Calculated properties

crystal  case  method  remark  minimum segregation energy over all sites, relative to a substitutional site in bulk Rh (negative if bound) [eV]
Rh Σ5 (001) twist GB (fcc) with Ta  one solute atom per 0.72 nm²  DFT-PBEsol  the same calculation in r2SCAN missed its lab check  -0.19